rev-vdW-DF2 run on Ni on W's site beside an adatom of H in free-standing monolayer 2H-WS2 (remark: a lower bound, as the guest's own compounds aren't counted; not checked against measurements) finished: formation energy when neutral (W-rich, with Ni from fcc Ni and H from H2 gas) = 4.01 eV, formation energy when neutral (S-rich, with Ni from fcc Ni and H from H2 gas) = 1.52 eV